Relaxed structures from a DFT study of Os on Ta's site at the 1/2⟨111⟩ edge dislocation in Ta (Im-3m)

They can include metastable forms and reference structures, such as a clean host or a free molecule. Learned potentials proposed many of the starting structures, and made any amorphous part.

The defect in the dipole's cell (OsTa413), relaxed in PBEsol with the first 233 atoms held:
414
Lattice="32.7401 0 0 0.522 27.8847 -2.6796 0 0 8.0389" pbc="T T T"
Ta 11.855 17.828 -1.352
Ta 6.124 22.392 -1.351
Ta 9.01 22.459 -1.354
Ta 11.891 22.471 -1.352
Ta 3.021 26.77 -1.357
Ta 6.016 26.922 -1.368
Ta 8.977 27.024 -1.365
Ta 6.289 17.736 -1.341
Ta 9.064 17.816 -1.35
Ta 11.919 27.045 -1.347
Ta 14.866 26.98 -1.337
Ta 6.184 5.792 -0.051
Ta 9.29 5.956 -0.074
Ta 5.526 10.532 -0.064
Ta 8.22 10.731 -0.057
Ta 0.45 1.016 0.001
Ta 18.372 1.148 -0.014
Ta 3.452 1.175 -0.011
Ta 6.456 1.334 -0.024
Ta 15.372 1.312 -0.002
Ta 9.433 1.44 -0.022
Ta 12.394 1.43 0
Ta 24.4 5.441 -0.013
Ta 27.278 5.415 -0.011
Ta 30.16 5.448 -0.01
Ta 0.31 5.53 -0.017
Ta 21.514 5.519 -0.007
Ta 3.221 5.647 -0.031
Ta 18.609 5.633 0.006
Ta 15.654 5.775 0.022
Ta 32.836 10.195 -0.029
Ta 2.827 10.346 -0.049
Ta 16.301 10.52 0.037
Ta 13.612 10.721 0.035
Ta 10.917 10.816 -0.008
Ta 5.425 15.317 -0.012
Ta 8.166 15.443 -0.017
Ta 13.68 15.44 -0.005
Ta 10.923 15.487 -0.01
Ta 5.278 20.05 0.007
Ta 8.097 20.133 -0.005
Ta 13.757 20.134 -0.019
Ta 10.927 20.164 -0.012
Ta 5.075 24.625 -0.025
Ta 8.014 24.724 -0.022
Ta 13.852 24.733 -0.004
Ta 10.933 24.766 -0.014
Ta 12.561 5.95 0.053
Ta 7.46 8.271 1.176
Ta 10.058 8.4 1.231
Ta 26.304 3.124 1.326
Ta 29.222 3.143 1.336
Ta 23.382 3.18 1.318
Ta 32.152 3.226 1.341
Ta 20.44 3.291 1.316
Ta 2.375 3.358 1.334
Ta 17.459 3.445 1.331
Ta 5.379 3.523 1.317
Ta 14.437 3.62 1.349
Ta 8.407 3.675 1.308
Ta 11.422 3.705 1.332
Ta 26.337 7.727 1.329
Ta 29.168 7.74 1.324
Ta 23.509 7.775 1.338
Ta 31.992 7.807 1.313
Ta 2.052 7.918 1.29
Ta 4.8 8.064 1.252
Ta 4.556 12.866 1.307
Ta 7.261 13.045 1.297
Ta 10 13.134 1.318
Ta 7.211 17.77 1.335
Ta 9.994 17.827 1.328
Ta 12.784 17.816 1.326
Ta 4.193 22.325 1.336
Ta 7.087 22.419 1.327
Ta 9.971 22.469 1.326
Ta 12.85 22.462 1.329
Ta 4.022 26.824 1.318
Ta 15.854 26.941 1.343
Ta 7.006 26.964 1.311
Ta 9.959 27.041 1.319
Ta 12.899 27.032 1.338
Ta 20.7 7.869 1.353
Ta 17.931 8 1.388
Ta 15.235 8.176 1.435
Ta 15.479 12.982 1.357
Ta 12.756 13.113 1.352
Ta 4.455 17.65 1.35
Ta 12.629 8.385 1.503
Ta 4.202 5.692 2.644
Ta 7.202 5.856 2.614
Ta 10.363 5.958 2.646
Ta 1.011 10.242 2.645
Ta 3.728 10.404 2.624
Ta 6.424 10.602 2.617
Ta 9.121 10.777 2.63
Ta 1.449 1.067 2.677
Ta 4.454 1.229 2.664
Ta 16.371 1.258 2.674
Ta 7.45 1.376 2.654
Ta 13.385 1.398 2.68
Ta 10.42 1.453 2.664
Ta 25.359 5.426 2.667
Ta 28.238 5.42 2.67
Ta 22.477 5.488 2.669
Ta 31.122 5.47 2.668
Ta 1.277 5.566 2.659
Ta 19.581 5.592 2.681
Ta 16.645 5.724 2.694
Ta 13.601 5.907 2.734
Ta 17.199 10.456 2.713
Ta 14.51 10.66 2.716
Ta 11.815 10.803 2.696
Ta 3.613 15.205 2.676
Ta 6.336 15.366 2.664
Ta 14.595 15.405 2.675
Ta 9.084 15.467 2.664
Ta 11.843 15.481 2.672
Ta 6.216 20.083 2.682
Ta 9.04 20.15 2.671
Ta 11.871 20.161 2.666
Ta 3.096 24.533 2.661
Ta 6.058 24.664 2.655
Ta 8.988 24.746 2.66
Ta 14.828 24.707 2.678
Ta 11.906 24.763 2.67
Ta 8.321 8.349 3.827
Ta 5.696 8.124 3.917
Ta 27.276 3.122 4.009
Ta 21.424 3.248 3.995
Ta 24.357 3.154 4
Ta 30.196 3.165 4.017
Ta 0.395 3.265 4.02
Ta 3.371 3.411 4.008
Ta 18.457 3.39 4.005
Ta 6.389 3.582 3.99
Ta 15.448 3.561 4.022
Ta 9.412 3.696 3.997
Ta 12.428 3.689 4.02
Ta 27.281 7.724 4.008
Ta 0.189 7.84 3.988
Ta 21.633 7.833 4.026
Ta 24.45 7.754 4.015
Ta 30.111 7.757 4.001
Ta 2.975 7.963 3.957
Ta 10.906 8.393 4.021
Ta 2.755 12.745 3.994
Ta 5.456 12.93 3.983
Ta 8.17 13.087 3.979
Ta 10.92 13.139 4.009
Ta 13.668 13.081 4.038
Ta 5.37 17.695 4.024
Ta 8.136 17.797 4.011
Ta 10.925 17.831 4.008
Ta 13.711 17.797 4.004
Ta 5.159 22.36 4.012
Ta 8.049 22.442 4.005
Ta 13.809 22.446 4.009
Ta 10.931 22.473 4.006
Ta 2.019 26.716 4.007
Ta 5.021 26.875 3.994
Ta 16.845 26.896 4.022
Ta 7.993 26.998 3.992
Ta 10.939 27.048 4.005
Ta 13.882 27.01 4.021
Ta 18.849 7.953 4.055
Ta 16.126 8.109 4.093
Ta 13.497 8.335 4.184
Ta 17.372 1.202 5.349
Ta 5.456 1.284 5.339
Ta 8.444 1.413 5.335
Ta 26.318 5.417 5.347
Ta 29.198 5.43 5.35
Ta 23.439 5.462 5.347
Ta 32.085 5.498 5.346
Ta 2.246 5.605 5.333
Ta 5.189 5.74 5.317
Ta 8.249 5.922 5.276
Ta 1.921 10.292 5.318
Ta 4.627 10.466 5.299
Ta 7.32 10.672 5.3
Ta 10.018 10.806 5.327
Ta 7.25 15.409 5.342
Ta 10.004 15.482 5.346
Ta 12.814 20.15 5.343
Ta 9.983 20.16 5.349
Ta 4.088 24.581 5.337
Ta 7.038 24.697 5.336
Ta 9.961 24.76 5.342
Ta 32.195 0.968 5.363
Ta 2.45 1.121 5.352
Ta 11.407 1.449 5.353
Ta 14.378 1.357 5.36
Ta 20.549 5.554 5.356
Ta 17.63 5.677 5.368
Ta 14.644 5.837 5.394
Ta 11.507 5.959 5.377
Ta 18.097 10.394 5.388
Ta 15.404 10.589 5.397
Ta 12.712 10.77 5.39
Ta 4.518 15.263 5.351
Ta 12.762 15.465 5.354
Ta 4.345 20.013 5.374
Ta 7.156 20.11 5.358
Ta 12.879 24.753 5.352
Ta 9.189 8.391 6.52
Ta 3.892 8.011 6.624
Ta 6.586 8.191 6.572
Ta 25.331 3.135 6.682
Ta 28.249 3.129 6.692
Ta 22.405 3.211 6.675
Ta 31.172 3.193 6.699
Ta 1.382 3.31 6.697
Ta 19.451 3.338 6.679
Ta 4.373 3.466 6.682
Ta 16.456 3.501 6.696
Ta 7.401 3.637 6.664
Ta 10.419 3.708 6.684
Ta 13.432 3.663 6.708
Ta 25.393 7.737 6.691
Ta 28.225 7.728 6.686
Ta 22.569 7.802 6.701
Ta 31.052 7.78 6.677
Ta 1.123 7.877 6.66
Ta 19.771 7.909 6.722
Ta 3.656 12.804 6.67
Ta 6.357 12.991 6.659
Ta 14.575 13.037 6.719
Ta 9.083 13.117 6.666
Ta 11.839 13.132 6.7
Ta 17.023 8.051 6.76
Ta 14.357 8.252 6.83
Ta 11.758 8.401 6.805
Ta 25.495 17.127 -1.377
Ta 22.803 17.308 -1.39
Ta 20.113 17.496 -1.387
Ta 17.393 17.651 -1.371
Ta 14.636 17.769 -1.358
Ta 26.668 21.907 -1.407
Ta 23.568 22.038 -1.382
Ta 20.579 22.207 -1.365
Ta 17.659 22.332 -1.356
Ta 14.769 22.425 -1.351
Ta 26.797 26.425 -1.36
Ta 23.835 26.519 -1.367
Ta 20.842 26.68 -1.354
Ta 28.189 17.091 -1.34
Ta 30.885 17.224 -1.308
Ta 0.837 17.427 -1.305
Ta 3.545 17.599 -1.323
Ta 29.956 21.96 -1.288
Ta 33.023 22.152 -1.325
Ta 3.225 22.286 -1.339
Ta 29.762 26.473 -1.341
Ta 32.752 26.607 -1.345
Ta 17.842 26.845 -1.34
Ta 24.726 19.53 -0.103
Ta 22.094 19.777 -0.079
Ta 27.269 0.835 -0.009
Ta 24.329 0.871 -0.025
Ta 30.215 0.89 0.002
Ta 21.368 0.987 -0.027
Ta 24.497 10.094 -0.008
Ta 27.281 10.059 -0.012
Ta 30.069 10.095 -0.016
Ta 21.732 10.193 0.005
Ta 19 10.338 0.022
Ta 24.541 14.813 -0.037
Ta 27.287 14.763 -0.01
Ta 30.034 14.807 0.014
Ta 21.824 14.97 -0.034
Ta 32.747 14.965 0.013
Ta 2.71 15.146 0
Ta 19.127 15.147 -0.023
Ta 16.419 15.313 -0.01
Ta 27.306 19.509 -0.038
Ta 2.493 19.928 0.034
Ta 19.361 19.934 -0.049
Ta 16.575 20.052 -0.029
Ta 25.78 24.177 -0.024
Ta 28.798 24.185 -0.009
Ta 22.762 24.318 -0.023
Ta 31.825 24.31 0.001
Ta 2.1 24.481 -0.015
Ta 19.755 24.496 -0.007
Ta 16.786 24.638 0.002
Ta 32.511 19.771 0.071
Ta 29.884 19.546 0.161
Ta 26.363 12.415 1.323
Ta 29.121 12.427 1.331
Ta 23.611 12.487 1.323
Ta 31.868 12.527 1.331
Ta 20.885 12.628 1.333
Ta 1.852 12.687 1.319
Ta 18.18 12.799 1.346
Ta 26.382 17.128 1.321
Ta 23.677 17.212 1.282
Ta 21.006 17.441 1.295
Ta 18.301 17.601 1.303
Ta 15.556 17.734 1.317
Ta 27.899 21.936 1.328
Ta 24.613 21.953 1.263
Ta 1.27 22.2 1.348
Ta 21.559 22.153 1.307
Ta 18.623 22.293 1.319
Ta 15.73 22.398 1.327
Ta 27.783 26.421 1.333
Ta 24.827 26.474 1.315
Ta 30.757 26.513 1.34
Ta 21.844 26.622 1.323
Ta 1.018 26.663 1.33
Ta 18.842 26.791 1.336
Ta 29.077 17.128 1.358
Ta 31.777 17.3 1.379
Ta 1.735 17.489 1.369
Ta 31.018 22.036 1.374
Os 25.555 19.401 2.543
Ta 25.452 14.787 2.648
Ta 22.729 14.911 2.646
Ta 23.023 19.712 2.582
Ta 20.281 19.891 2.616
Ta 17.509 20.017 2.646
Ta 23.782 24.24 2.645
Ta 25.311 0.85 2.659
Ta 28.248 0.843 2.677
Ta 22.36 0.941 2.652
Ta 31.202 0.925 2.684
Ta 19.373 1.093 2.661
Ta 25.423 10.076 2.669
Ta 28.211 10.065 2.667
Ta 30.995 10.122 2.66
Ta 22.651 10.154 2.679
Ta 19.906 10.286 2.695
Ta 28.203 14.763 2.674
Ta 30.942 14.853 2.696
Ta 0.907 15.028 2.687
Ta 20.027 15.092 2.654
Ta 17.324 15.261 2.667
Ta 28.066 19.503 2.745
Ta 0.657 19.829 2.736
Ta 3.411 19.972 2.704
Ta 14.7 20.111 2.658
Ta 26.781 24.151 2.668
Ta 29.802 24.212 2.684
Ta 20.756 24.435 2.669
Ta 32.834 24.372 2.675
Ta 17.77 24.595 2.682
Ta 30.721 19.634 2.813
Ta 25.624 21.846 3.881
Ta 27.282 12.407 4.005
Ta 30.039 12.449 4.012
Ta 24.527 12.457 4.003
Ta 21.792 12.579 4.007
Ta 32.78 12.577 4.007
Ta 19.081 12.741 4.022
Ta 16.38 12.921 4.033
Ta 27.304 17.068 4
Ta 24.602 17.198 3.954
Ta 29.988 17.172 4.042
Ta 21.912 17.377 3.966
Ta 2.64 17.546 4.043
Ta 19.209 17.555 3.977
Ta 16.477 17.695 3.993
Ta 28.951 21.926 4.048
Ta 22.554 22.105 3.98
Ta 32.037 22.1 4.042
Ta 2.251 22.244 4.024
Ta 19.592 22.25 3.996
Ta 16.694 22.367 4.005
Ta 25.813 26.44 3.995
Ta 28.768 26.439 4.018
Ta 22.847 26.563 3.996
Ta 31.75 26.554 4.019
Ta 19.843 26.735 4.01
Ta 32.678 17.362 4.057
Ta 26.429 19.439 5.23
Ta 23.849 19.648 5.233
Ta 26.29 0.837 5.343
Ta 23.346 0.9 5.333
Ta 20.372 1.037 5.337
Ta 26.35 10.063 5.348
Ta 29.141 10.075 5.346
Ta 31.917 10.156 5.336
Ta 26.37 14.76 5.34
Ta 23.637 14.868 5.32
Ta 20.93 15.031 5.329
Ta 18.228 15.206 5.341
Ta 21.189 19.836 5.279
Ta 18.436 19.979 5.32
Ta 15.637 20.084 5.334
Ta 24.789 24.193 5.322
Ta 27.787 24.163 5.346
Ta 21.76 24.38 5.343
Ta 29.23 0.863 5.36
Ta 23.571 10.12 5.354
Ta 20.817 10.239 5.369
Ta 29.124 14.776 5.366
Ta 31.847 14.903 5.375
Ta 1.808 15.088 5.363
Ta 15.509 15.361 5.353
Ta 1.572 19.881 5.405
Ta 30.806 24.248 5.367
Ta 1.099 24.425 5.35
Ta 18.761 24.547 5.357
Ta 15.805 24.675 5.36
Ta 29.004 19.506 5.487
Ta 31.616 19.702 5.452
Ta 25.444 12.431 6.682
Ta 28.204 12.41 6.688
Ta 22.698 12.529 6.683
Ta 30.955 12.484 6.692
Ta 0.948 12.629 6.683
Ta 19.981 12.685 6.697
Ta 17.279 12.858 6.708

The defect in the dipole's cell (OsTa413), relaxed in PBEsol with the first 234 atoms held:
414
Lattice="32.7401 0 0 0.522 27.8847 -2.6796 0 0 8.0389" pbc="T T T"
Ta 11.855 17.828 -1.352
Ta 14.636 17.769 -1.359
Ta 6.124 22.392 -1.351
Ta 14.77 22.425 -1.352
Ta 9.01 22.459 -1.354
Ta 11.891 22.471 -1.352
Ta 3.021 26.77 -1.357
Ta 6.016 26.922 -1.368
Ta 8.977 27.024 -1.365
Ta 6.289 17.736 -1.341
Ta 9.064 17.816 -1.35
Ta 17.841 26.846 -1.341
Ta 11.919 27.045 -1.347
Ta 14.866 26.98 -1.337
Ta 6.184 5.792 -0.051
Ta 9.29 5.956 -0.074
Ta 5.526 10.532 -0.064
Ta 8.22 10.731 -0.057
Ta 0.45 1.016 0.001
Ta 18.372 1.148 -0.014
Ta 3.452 1.175 -0.011
Ta 6.456 1.334 -0.024
Ta 15.372 1.312 -0.002
Ta 9.433 1.44 -0.022
Ta 12.394 1.43 0
Ta 24.4 5.441 -0.013
Ta 27.278 5.415 -0.011
Ta 30.16 5.448 -0.01
Ta 0.31 5.53 -0.017
Ta 21.514 5.519 -0.007
Ta 3.221 5.647 -0.031
Ta 18.609 5.633 0.006
Ta 15.654 5.775 0.022
Ta 2.827 10.346 -0.049
Ta 18.999 10.337 0.022
Ta 16.301 10.52 0.037
Ta 13.612 10.721 0.035
Ta 10.917 10.816 -0.008
Ta 5.425 15.317 -0.012
Ta 8.166 15.443 -0.017
Ta 13.68 15.44 -0.005
Ta 10.923 15.487 -0.01
Ta 5.278 20.05 0.007
Ta 8.097 20.133 -0.005
Ta 13.757 20.134 -0.019
Ta 10.927 20.164 -0.012
Ta 5.075 24.625 -0.025
Ta 8.014 24.724 -0.022
Ta 13.852 24.733 -0.004
Ta 10.933 24.766 -0.014
Ta 12.561 5.95 0.053
Ta 7.46 8.271 1.176
Ta 10.058 8.4 1.231
Ta 26.304 3.124 1.326
Ta 29.222 3.143 1.336
Ta 23.382 3.18 1.318
Ta 32.152 3.226 1.341
Ta 20.44 3.291 1.316
Ta 2.375 3.358 1.334
Ta 17.459 3.445 1.331
Ta 5.379 3.523 1.317
Ta 14.437 3.62 1.349
Ta 8.407 3.675 1.308
Ta 11.422 3.705 1.332
Ta 26.337 7.727 1.329
Ta 29.168 7.74 1.324
Ta 23.509 7.775 1.338
Ta 31.992 7.807 1.313
Ta 2.052 7.918 1.29
Ta 4.8 8.064 1.252
Ta 4.556 12.866 1.307
Ta 7.261 13.045 1.297
Ta 10 13.134 1.318
Ta 7.211 17.77 1.335
Ta 9.994 17.827 1.328
Ta 12.784 17.816 1.326
Ta 7.087 22.419 1.327
Ta 9.971 22.469 1.326
Ta 12.85 22.462 1.329
Ta 4.022 26.824 1.318
Ta 15.854 26.941 1.343
Ta 7.006 26.964 1.311
Ta 9.959 27.041 1.319
Ta 12.899 27.032 1.338
Ta 20.7 7.869 1.353
Ta 17.931 8 1.388
Ta 15.235 8.176 1.435
Ta 15.479 12.982 1.357
Ta 12.756 13.113 1.352
Ta 12.629 8.385 1.503
Ta 4.202 5.692 2.644
Ta 7.202 5.856 2.614
Ta 10.363 5.958 2.646
Ta 1.011 10.242 2.645
Ta 3.728 10.404 2.624
Ta 6.424 10.602 2.617
Ta 9.121 10.777 2.63
Ta 1.449 1.067 2.677
Ta 19.371 1.094 2.661
Ta 4.454 1.229 2.664
Ta 16.371 1.258 2.674
Ta 7.45 1.376 2.654
Ta 13.385 1.398 2.68
Ta 10.42 1.453 2.664
Ta 25.359 5.426 2.667
Ta 28.238 5.42 2.67
Ta 22.477 5.488 2.669
Ta 31.122 5.47 2.668
Ta 1.277 5.566 2.659
Ta 19.581 5.592 2.681
Ta 16.645 5.724 2.694
Ta 13.601 5.907 2.734
Ta 17.199 10.456 2.713
Ta 14.51 10.66 2.716
Ta 11.815 10.803 2.696
Ta 6.336 15.366 2.664
Ta 14.595 15.405 2.675
Ta 9.084 15.467 2.664
Ta 11.843 15.481 2.672
Ta 6.216 20.083 2.682
Ta 9.04 20.15 2.671
Ta 14.699 20.112 2.657
Ta 11.871 20.161 2.666
Ta 6.058 24.664 2.655
Ta 8.988 24.746 2.66
Ta 14.828 24.707 2.678
Ta 11.906 24.763 2.67
Ta 8.321 8.349 3.827
Ta 5.696 8.124 3.917
Ta 27.276 3.122 4.009
Ta 21.424 3.248 3.995
Ta 24.357 3.154 4
Ta 30.196 3.165 4.017
Ta 0.395 3.265 4.02
Ta 3.371 3.411 4.008
Ta 18.457 3.39 4.005
Ta 6.389 3.582 3.99
Ta 15.448 3.561 4.022
Ta 9.412 3.696 3.997
Ta 12.428 3.689 4.02
Ta 27.281 7.724 4.008
Ta 0.189 7.84 3.988
Ta 21.633 7.833 4.026
Ta 24.45 7.754 4.015
Ta 30.111 7.757 4.001
Ta 2.975 7.963 3.957
Ta 10.906 8.393 4.021
Ta 5.456 12.93 3.983
Ta 16.379 12.921 4.033
Ta 8.17 13.087 3.979
Ta 10.92 13.139 4.009
Ta 13.668 13.081 4.038
Ta 5.37 17.695 4.024
Ta 8.136 17.797 4.011
Ta 10.925 17.831 4.008
Ta 13.711 17.797 4.004
Ta 5.159 22.36 4.012
Ta 8.049 22.442 4.005
Ta 13.809 22.446 4.009
Ta 10.931 22.473 4.006
Ta 5.021 26.875 3.994
Ta 16.845 26.896 4.022
Ta 7.993 26.998 3.992
Ta 10.939 27.048 4.005
Ta 13.882 27.01 4.021
Ta 18.849 7.953 4.055
Ta 16.126 8.109 4.093
Ta 13.497 8.335 4.184
Ta 17.372 1.202 5.349
Ta 5.456 1.284 5.339
Ta 8.444 1.413 5.335
Ta 26.318 5.417 5.347
Ta 29.198 5.43 5.35
Ta 23.439 5.462 5.347
Ta 32.085 5.498 5.346
Ta 2.246 5.605 5.333
Ta 5.189 5.74 5.317
Ta 8.249 5.922 5.276
Ta 1.921 10.292 5.318
Ta 4.627 10.466 5.299
Ta 7.32 10.672 5.3
Ta 10.018 10.806 5.327
Ta 7.25 15.409 5.342
Ta 10.004 15.482 5.346
Ta 12.814 20.15 5.343
Ta 9.983 20.16 5.349
Ta 4.088 24.581 5.337
Ta 7.038 24.697 5.336
Ta 9.961 24.76 5.342
Ta 32.195 0.968 5.363
Ta 2.45 1.121 5.352
Ta 11.407 1.449 5.353
Ta 14.378 1.357 5.36
Ta 20.549 5.554 5.356
Ta 17.63 5.677 5.368
Ta 14.644 5.837 5.394
Ta 11.507 5.959 5.377
Ta 18.097 10.394 5.388
Ta 15.404 10.589 5.397
Ta 12.712 10.77 5.39
Ta 4.518 15.263 5.351
Ta 15.508 15.362 5.352
Ta 12.762 15.465 5.354
Ta 7.156 20.11 5.358
Ta 15.805 24.675 5.359
Ta 12.879 24.753 5.352
Ta 9.189 8.391 6.52
Ta 3.892 8.011 6.624
Ta 6.586 8.191 6.572
Ta 25.331 3.135 6.682
Ta 28.249 3.129 6.692
Ta 22.405 3.211 6.675
Ta 31.172 3.193 6.699
Ta 1.382 3.31 6.697
Ta 19.451 3.338 6.679
Ta 4.373 3.466 6.682
Ta 16.456 3.501 6.696
Ta 7.401 3.637 6.664
Ta 10.419 3.708 6.684
Ta 13.432 3.663 6.708
Ta 25.393 7.737 6.691
Ta 28.225 7.728 6.686
Ta 22.569 7.802 6.701
Ta 31.052 7.78 6.677
Ta 1.123 7.877 6.66
Ta 19.771 7.909 6.722
Ta 3.656 12.804 6.67
Ta 6.357 12.991 6.659
Ta 14.575 13.037 6.719
Ta 9.083 13.117 6.666
Ta 11.839 13.132 6.7
Ta 17.023 8.051 6.76
Ta 14.357 8.252 6.83
Ta 11.758 8.401 6.805
Ta 25.506 17.153 -1.392
Ta 22.812 17.32 -1.39
Ta 20.114 17.501 -1.385
Ta 17.394 17.65 -1.371
Ta 26.624 21.824 -1.443
Ta 23.542 22.06 -1.372
Ta 20.566 22.207 -1.364
Ta 17.658 22.332 -1.355
Ta 26.798 26.42 -1.361
Ta 23.841 26.517 -1.364
Ta 20.841 26.682 -1.352
Ta 28.21 17.077 -1.344
Ta 30.89 17.23 -1.319
Ta 0.839 17.426 -1.31
Ta 3.547 17.599 -1.325
Ta 29.976 21.962 -1.316
Ta 33.028 22.149 -1.328
Ta 3.225 22.286 -1.342
Ta 29.754 26.463 -1.341
Ta 32.747 26.603 -1.346
Ta 24.719 19.579 -0.141
Ta 22.089 19.783 -0.086
Ta 27.269 0.833 -0.011
Ta 24.331 0.87 -0.024
Ta 30.213 0.888 0.003
Ta 21.369 0.988 -0.026
Ta 24.496 10.093 -0.008
Ta 27.28 10.06 -0.012
Ta 30.068 10.095 -0.017
Ta 21.732 10.195 0.006
Ta 32.835 10.196 -0.029
Ta 24.545 14.824 -0.035
Ta 27.289 14.753 -0.01
Ta 30.038 14.808 0.01
Ta 21.832 14.975 -0.03
Ta 32.75 14.962 0.01
Ta 2.709 15.147 -0.002
Ta 19.132 15.15 -0.022
Ta 16.419 15.312 -0.009
Ta 27.294 19.433 -0.045
Ta 2.492 19.929 0.03
Ta 19.359 19.935 -0.047
Ta 16.574 20.052 -0.029
Ta 25.785 24.163 -0.03
Ta 28.79 24.175 -0.013
Ta 22.761 24.326 -0.015
Ta 31.816 24.3 -0.002
Ta 2.098 24.481 -0.017
Ta 19.752 24.497 -0.004
Ta 16.785 24.639 0.002
Ta 29.878 19.551 0.122
Ta 32.51 19.766 0.065
Ta 26.363 12.416 1.325
Ta 29.124 12.425 1.329
Ta 23.61 12.488 1.324
Ta 31.869 12.527 1.33
Ta 20.885 12.631 1.334
Ta 1.852 12.686 1.318
Ta 18.18 12.799 1.346
Ta 26.395 17.092 1.315
Ta 29.091 17.124 1.348
Ta 23.699 17.243 1.297
Ta 21.013 17.438 1.292
Ta 4.456 17.649 1.349
Ta 18.305 17.602 1.305
Ta 15.559 17.735 1.317
Ta 27.776 21.914 1.306
Ta 24.601 21.975 1.295
Ta 1.268 22.2 1.344
Ta 21.561 22.16 1.318
Ta 4.193 22.325 1.334
Ta 18.624 22.293 1.322
Ta 15.73 22.398 1.327
Ta 27.783 26.422 1.326
Ta 24.826 26.478 1.315
Ta 30.755 26.51 1.337
Ta 21.84 26.628 1.324
Ta 1.014 26.661 1.329
Ta 18.839 26.792 1.336
Ta 31.784 17.292 1.37
Ta 1.738 17.488 1.366
Ta 30.994 22.023 1.364
Ta 25.453 14.78 2.649
Ta 22.727 14.914 2.647
Ta 25.592 19.465 2.581
Ta 22.989 19.718 2.593
Ta 20.28 19.887 2.624
Ta 17.509 20.016 2.647
Ta 25.311 0.848 2.658
Ta 28.248 0.841 2.675
Ta 22.36 0.942 2.651
Ta 31.202 0.924 2.682
Ta 25.424 10.075 2.67
Ta 28.211 10.063 2.667
Ta 30.994 10.123 2.659
Ta 22.651 10.155 2.681
Ta 19.906 10.286 2.695
Ta 28.206 14.77 2.678
Ta 30.942 14.852 2.692
Ta 0.907 15.027 2.687
Ta 20.028 15.09 2.655
Ta 3.613 15.205 2.674
Ta 17.325 15.26 2.667
Ta 28.159 19.513 2.727
Ta 0.673 19.829 2.731
Ta 3.418 19.973 2.701
Ta 26.785 24.16 2.662
Ta 29.802 24.212 2.67
Ta 23.768 24.26 2.656
Ta 20.749 24.441 2.67
Ta 32.831 24.368 2.67
Ta 3.095 24.534 2.659
Ta 17.769 24.596 2.682
Ta 30.754 19.62 2.807
Ta 25.691 21.891 3.948
Ta 27.283 12.41 4.005
Ta 24.527 12.454 4.004
Ta 30.038 12.453 4.01
Ta 21.791 12.578 4.01
Ta 32.778 12.577 4.007
Ta 2.754 12.746 3.993
Ta 19.08 12.741 4.024
Ta 27.282 17.112 4.017
Ta 24.574 17.154 3.975
Ta 29.979 17.181 4.04
Ta 21.906 17.381 3.977
Ta 2.639 17.546 4.04
Ta 19.209 17.55 3.98
Ta 16.476 17.694 3.992
Ta 28.978 21.957 4.015
Ta 22.549 22.105 3.988
Ta 32.032 22.095 4.034
Ta 2.249 22.246 4.02
Ta 19.592 22.251 3.996
Ta 16.692 22.366 4.005
Ta 25.817 26.442 3.996
Ta 28.768 26.434 4.017
Ta 22.845 26.568 4
Ta 31.751 26.555 4.016
Ta 2.019 26.717 4.006
Ta 19.842 26.736 4.013
Ta 32.677 17.368 4.054
Ta 23.923 19.657 5.25
Ta 26.291 0.836 5.343
Ta 23.347 0.903 5.333
Ta 20.372 1.04 5.337
Ta 26.351 10.065 5.348
Ta 29.14 10.077 5.345
Ta 31.916 10.157 5.335
Ta 26.369 14.768 5.338
Ta 23.634 14.861 5.328
Ta 20.929 15.036 5.333
Ta 18.228 15.205 5.343
Os 26.435 19.354 5.275
Ta 21.197 19.843 5.288
Ta 18.44 19.977 5.32
Ta 15.64 20.083 5.334
Ta 24.787 24.189 5.324
Ta 1.097 24.427 5.347
Ta 21.756 24.38 5.345
Ta 29.23 0.861 5.361
Ta 23.572 10.122 5.355
Ta 20.816 10.238 5.37
Ta 29.121 14.783 5.36
Ta 31.847 14.907 5.371
Ta 1.808 15.089 5.361
Ta 1.569 19.882 5.4
Ta 4.342 20.013 5.373
Ta 27.778 24.14 5.351
Ta 30.803 24.249 5.361
Ta 18.757 24.548 5.359
Ta 28.937 19.529 5.46
Ta 31.605 19.707 5.454
Ta 25.444 12.432 6.685
Ta 28.202 12.413 6.687
Ta 22.701 12.533 6.685
Ta 30.955 12.484 6.69
Ta 0.947 12.63 6.681
Ta 19.983 12.686 6.698
Ta 17.281 12.859 6.709
